Calculated properties

1. ordered Hf0.5Zr0.5O2 (space group Pc, No. 7), zinc atom occupying a hafnium lattice site (Zn(Hf)), polar orthorhombic phase, alternating Hf/Zr (001) layers, charge state -1, S = 1/2, approximately C1 symmetry: PBEsol on HSE06 geometries (remark: this charge is never the stable one) net spin on all the Hf atoms -0.01 electrons, net spin on all the O atoms 1.02 electrons, net spin on all the Zn atoms 0.01 electrons, net spin on all the Zr atoms -0.02 electrons
2. ferroelectric orthorhombic HfO2, tungsten atom occupying a hafnium lattice site (W(Hf)), defect charge -3, electron spin 1/2, point symmetry ~C1: r²SCAN on HSE06 geometries (remark: the electron may be partly the host's own) net spin on all the Hf atoms 0.00 electrons, net spin on all the O atoms 0.19 electrons, net spin on all the W atoms 0.81 electrons
3. zircon-type HfSiO4, titanium atom occupying a hafnium lattice site (Ti(Hf)), defect charge +1, electron spin 1/2, point symmetry ~C1: r²SCAN on HSE06 geometries net spin on all the Hf atoms -0.02 electrons, net spin on all the O atoms 1.04 electrons, net spin on all the Si atoms -0.01 electrons, net spin on all the Ti atoms -0.01 electrons
4. A-type La2O3, hafnium atom occupying a lanthanum lattice site adjacent to a vacancy on the oxygen sublattice (Hf(La)–V(O)), net charge 0, electron spin 1/2, host O site with 4 bonds to La averaging 2.39 Å, symmetry close to Cs: DD-PBE0 on HSE06 geometries (remark: this charge is never the stable one) net spin on all the Hf atoms 0.08 electrons, net spin on all the La atoms 0.55 electrons, net spin on all the O atoms 0.38 electrons